Computed values

Q: What does r²SCAN give for Ca<sub>2</sub>Ni<sub>3</sub>ZnAs<sub>4</sub> in P-4m2?
A: The DOS(E<sub>F</sub>) is 0.31 per eV per atom.